Computed values

Sr2InBi2 (Cmc21)
functional: r2SCAN+rVV10
bare intraband plasma frequency ħω_p: 2.75 eV
minimum Drude plasma frequency over polarization directions: 0.74 eV
first (lowest) plasmon energy: 11.01 eV
solar absorptance of an opaque sample: 55 %
visible transmittance T_vis at a film thickness of 10 nm: 25 %
spectral width of the indefinite-permittivity range: 0.48 eV

TaV6W5 (Immm)
functional: DFT-r2SCAN
bare intraband plasma frequency ħω_p: 6.73 eV
minimum Drude plasma frequency over polarization directions: 6.33 eV
first (lowest) plasmon energy: 16.35 eV
solar absorptance of an opaque sample: 36 %
visible transmittance T_vis at a film thickness of 10 nm: 18 %
spectral width of the indefinite-permittivity range: 0.00 eV

L12 ScAl3 (Pm-3m)
functional: DFT-r2SCAN
bare intraband plasma frequency ħω_p: 5.91 eV
first (lowest) plasmon energy: 15.54 eV
solar absorptance of an opaque sample: 40 %
visible transmittance T_vis at a film thickness of 10 nm: 11 %
mean imaginary part of the interband dielectric function from 800 to 2500 nm: 12

monoclinic Ni8BP2 (C2/m, #12)
functional: DFT-r2SCAN
bare intraband plasma frequency ħω_p: 3.93 eV
minimum Drude plasma frequency over polarization directions: 3.17 eV
first (lowest) plasmon energy: 19.16 eV
−ε1/ε2 at 633 nm: 0.06
solar absorptance of an opaque sample: 43 %
visible transmittance T_vis at a film thickness of 10 nm: 26 %

rhombohedral intermetallic CaY2Au4In (R-3m, #166)
functional: DFT-r2SCAN
bare intraband plasma frequency ħω_p: 3.87 eV
minimum Drude plasma frequency over polarization directions: 3.79 eV
first (lowest) plasmon energy: 11.86 eV
−ε1/ε2 at 633 nm: 0.54
solar absorptance of an opaque sample: 35 %
visible transmittance T_vis at a film thickness of 10 nm: 31 %

orthorhombic intermetallic Y2IrAuIn4 (Amm2, #38)
functional: DFT-r2SCAN
bare intraband plasma frequency ħω_p: 3.64 eV
minimum Drude plasma frequency over polarization directions: 2.77 eV
first (lowest) plasmon energy: 12.59 eV
−ε1/ε2 at 633 nm: 0.01
solar absorptance of an opaque sample: 45 %
visible transmittance T_vis at a film thickness of 10 nm: 23 %

Ba2RuPtP (P4/nmm)
functional: r2SCAN+rVV10
bare intraband plasma frequency ħω_p: 2.35 eV
minimum Drude plasma frequency over polarization directions: 1.16 eV
first (lowest) plasmon energy: 10.46 eV
solar absorptance of an opaque sample: 60 %
visible transmittance T_vis at a film thickness of 10 nm: 42 %
spectral width of the indefinite-permittivity range: 0.00 eV

orthorhombic TiTa2C3 (titanium tantalum carbide) (Immm, #71)
functional: DFT-r2SCAN
bare intraband plasma frequency ħω_p: 6.77 eV
minimum Drude plasma frequency over polarization directions: 6.33 eV
first (lowest) plasmon energy: 10.74 eV
−ε1/ε2 at 633 nm: 0.16
solar absorptance of an opaque sample: 42 %
visible transmittance T_vis at a film thickness of 10 nm: 49 %

cubic intermetallic YAl4Sn (F-43m, #216)
functional: DFT-r2SCAN
bare intraband plasma frequency ħω_p: 5.92 eV
first (lowest) plasmon energy: 14.57 eV
−ε1/ε2 at 633 nm: 0.82
solar absorptance of an opaque sample: 24 %
visible transmittance T_vis at a film thickness of 10 nm: 12 %
mean imaginary part of the interband dielectric function from 800 to 2500 nm: 70

Ca2CoRu3B4 (P-4m2)
functional: DFT-r2SCAN
bare intraband plasma frequency ħω_p: 2.94 eV
minimum Drude plasma frequency over polarization directions: 1.45 eV
first (lowest) plasmon energy: 14.58 eV
solar absorptance of an opaque sample: 60 %
visible transmittance T_vis at a film thickness of 10 nm: 44 %
spectral width of the indefinite-permittivity range: 0.00 eV

hexagonal intermetallic SrPdCu (P-6m2, #187)
functional: DFT-r2SCAN
bare intraband plasma frequency ħω_p: 4.96 eV
minimum Drude plasma frequency over polarization directions: 3.63 eV
first (lowest) plasmon energy: 7.15 eV
onset of interband transitions: 0.57 eV
solar absorptance of an opaque sample: 49 %
visible transmittance T_vis at a film thickness of 10 nm: 34 %

tetragonal Ni6SnSb (nickel tin antimonide) (P4/mmm, #123)
functional: DFT-r2SCAN
bare intraband plasma frequency ħω_p: 3.11 eV
minimum Drude plasma frequency over polarization directions: 2.93 eV
first (lowest) plasmon energy: 16.67 eV
−ε1/ε2 at 633 nm: 0.61
solar absorptance of an opaque sample: 38 %
visible transmittance T_vis at a film thickness of 10 nm: 28 %

L10 PdAu
functional: DFT-r2SCAN
bare intraband plasma frequency ħω_p: 6.57 eV
minimum Drude plasma frequency over polarization directions: 6.17 eV
first (lowest) plasmon energy: 23.20 eV
−ε1/ε2 at 633 nm: 0.44
solar absorptance of an opaque sample: 34 %
visible transmittance T_vis at a film thickness of 10 nm: 29 %

orthorhombic intermetallic Nb4RuPt3 (Pmmm, #47)
functional: DFT-r2SCAN
bare intraband plasma frequency ħω_p: 6.45 eV
minimum Drude plasma frequency over polarization directions: 5.89 eV
first (lowest) plasmon energy: 13.04 eV
solar absorptance of an opaque sample: 35 %
visible transmittance T_vis at a film thickness of 10 nm: 14 %
spectral width of the indefinite-permittivity range: 0.00 eV

monoclinic Sc4CNS2 (P2/m, #10)
functional: DFT-r2SCAN
bare intraband plasma frequency ħω_p: 3.95 eV
minimum Drude plasma frequency over polarization directions: 3.46 eV
first (lowest) plasmon energy: 1.33 eV
width of the transparency window above the plasmon: 0.35 eV
solar absorptance of an opaque sample: 63 %
visible transmittance T_vis at a film thickness of 10 nm: 55 %

tetragonal intermetallic MnFeNi6 (P4/mmm, #123)
functional: DFT-r2SCAN
bare intraband plasma frequency ħω_p: 6.09 eV
first (lowest) plasmon energy: 11.49 eV
−ε1/ε2 at 633 nm: 0.26
solar absorptance of an opaque sample: 35 %
visible transmittance T_vis at a film thickness of 10 nm: 15 %
spectral width of the indefinite-permittivity range: 0.00 eV

Cu5Au4 (P-1)
functional: DFT-r2SCAN
bare intraband plasma frequency ħω_p: 7.76 eV
minimum Drude plasma frequency over polarization directions: 7.42 eV
−ε1/ε2 at 633 nm: 1.1
solar absorptance of an opaque sample: 22 %
visible transmittance T_vis at a film thickness of 10 nm: 40 %
spectral width of the indefinite-permittivity range: 0.00 eV

Cu3Zn13 (Amm2)
functional: DFT-r2SCAN
bare intraband plasma frequency ħω_p: 8.29 eV
minimum Drude plasma frequency over polarization directions: 8.18 eV
first (lowest) plasmon energy: 12.35 eV
solar absorptance of an opaque sample: 26 %
visible transmittance T_vis at a film thickness of 10 nm: 10 %
spectral width of the indefinite-permittivity range: 0.00 eV

tetragonal Ca2MgAgN (calcium magnesium silver nitride) (P4/mmm, #123)
functional: DFT-r2SCAN
bare intraband plasma frequency ħω_p: 3.94 eV
minimum Drude plasma frequency over polarization directions: 3.31 eV
first (lowest) plasmon energy: 1.73 eV
width of the transparency window above the plasmon: 0.00 eV
solar absorptance of an opaque sample: 46 %
visible transmittance T_vis at a film thickness of 10 nm: 53 %

tetragonal intermetallic Ca2Ni4AlSn3 (P-4m2, #115)
functional: DFT-r2SCAN
bare intraband plasma frequency ħω_p: 4.67 eV
minimum Drude plasma frequency over polarization directions: 3.95 eV
first (lowest) plasmon energy: 14.11 eV
−ε1/ε2 at 633 nm: 0.36
solar absorptance of an opaque sample: 36 %
visible transmittance T_vis at a film thickness of 10 nm: 37 %

tetragonal intermetallic Pd2InBi (P4/mmm, #123)
functional: DFT-r2SCAN
bare intraband plasma frequency ħω_p: 6.22 eV
minimum Drude plasma frequency over polarization directions: 5.64 eV
first (lowest) plasmon energy: 11.15 eV
−ε1/ε2 at 633 nm: 0.04
solar absorptance of an opaque sample: 36 %
visible transmittance T_vis at a film thickness of 10 nm: 20 %

rhombohedral intermetallic Sr3Pt7Zn2 (R-3m, #166)
functional: DFT-r2SCAN
bare intraband plasma frequency ħω_p: 3.13 eV
minimum Drude plasma frequency over polarization directions: 2.42 eV
first (lowest) plasmon energy: 11.87 eV
−ε1/ε2 at 633 nm: 0.24
solar absorptance of an opaque sample: 41 %
visible transmittance T_vis at a film thickness of 10 nm: 24 %

tetragonal Ba2Cu3AuSb4 (barium copper gold antimonide) (P-4m2, #115)
functional: DFT-r2SCAN
bare intraband plasma frequency ħω_p: 4.35 eV
minimum Drude plasma frequency over polarization directions: 2.31 eV
first (lowest) plasmon energy: 12.16 eV
solar absorptance of an opaque sample: 48 %
visible transmittance T_vis at a film thickness of 10 nm: 28 %
spectral width of the indefinite-permittivity range: 0.13 eV

rhombohedral Hf8C4ON3 (R-3m, #166)
functional: DFT-r2SCAN
bare intraband plasma frequency ħω_p: 5.41 eV
minimum Drude plasma frequency over polarization directions: 4.83 eV
first (lowest) plasmon energy: 20.38 eV
−ε1/ε2 at 633 nm: 1.3
solar absorptance of an opaque sample: 35 %
visible transmittance T_vis at a film thickness of 10 nm: 62 %

Ti4Ru5In (P4/mmm)
functional: DFT-r2SCAN
bare intraband plasma frequency ħω_p: 3.87 eV
minimum Drude plasma frequency over polarization directions: 2.86 eV
first (lowest) plasmon energy: 12.57 eV
solar absorptance of an opaque sample: 44 %
visible transmittance T_vis at a film thickness of 10 nm: 11 %
spectral width of the indefinite-permittivity range: 0.00 eV

rhombohedral intermetallic Ca4Ag2AuIn (R-3m, #166)
functional: DFT-r2SCAN
bare intraband plasma frequency ħω_p: 3.58 eV
minimum Drude plasma frequency over polarization directions: 3.47 eV
first (lowest) plasmon energy: 10.56 eV
−ε1/ε2 at 633 nm: 1.5
solar absorptance of an opaque sample: 30 %
visible transmittance T_vis at a film thickness of 10 nm: 61 %

ScZr2InB (P4/mmm)
functional: DFT-r2SCAN
bare intraband plasma frequency ħω_p: 2.87 eV
first (lowest) plasmon energy: 14.63 eV
solar absorptance of an opaque sample: 51 %
visible transmittance T_vis at a film thickness of 10 nm: 19 %
spectral width of the indefinite-permittivity range: 0.00 eV
mean imaginary part of the interband dielectric function from 800 to 2500 nm: 9.9

ScZr5 (Amm2)
functional: DFT-r2SCAN
bare intraband plasma frequency ħω_p: 3.00 eV
minimum Drude plasma frequency over polarization directions: 2.70 eV
first (lowest) plasmon energy: 7.37 eV
−ε1/ε2 at 633 nm: 0.09
solar absorptance of an opaque sample: 38 %
visible transmittance T_vis at a film thickness of 10 nm: 16 %

cubic intermetallic Ti2MoCo (Fm-3m, #225)
functional: DFT-r2SCAN
bare intraband plasma frequency ħω_p: 5.14 eV
first (lowest) plasmon energy: 10.40 eV
solar absorptance of an opaque sample: 37 %
visible transmittance T_vis at a film thickness of 10 nm: 13 %
mean imaginary part of the interband dielectric function from 800 to 2500 nm: 46

monoclinic Pd8Cu2Ge (palladium copper germanide) (C2/m, #12)
functional: DFT-r2SCAN
bare intraband plasma frequency ħω_p: 3.60 eV
minimum Drude plasma frequency over polarization directions: 3.05 eV
−ε1/ε2 at 633 nm: 0.51
solar absorptance of an opaque sample: 33 %
visible transmittance T_vis at a film thickness of 10 nm: 24 %
spectral width of the indefinite-permittivity range: 0.00 eV

tetragonal intermetallic RuPt5 (P4/mmm, #123)
functional: DFT-r2SCAN
bare intraband plasma frequency ħω_p: 6.69 eV
minimum Drude plasma frequency over polarization directions: 5.72 eV
−ε1/ε2 at 633 nm: 1.0
solar absorptance of an opaque sample: 19 %
visible transmittance T_vis at a film thickness of 10 nm: 15 %
spectral width of the indefinite-permittivity range: 0.00 eV

hexagonal intermetallic SrAuZn (P-6m2, #187)
functional: DFT-r2SCAN
bare intraband plasma frequency ħω_p: 5.59 eV
minimum Drude plasma frequency over polarization directions: 4.30 eV
first (lowest) plasmon energy: 4.21 eV
width of the transparency window above the plasmon: 0.00 eV
−ε1/ε2 at 633 nm: 0.54
solar absorptance of an opaque sample: 32 %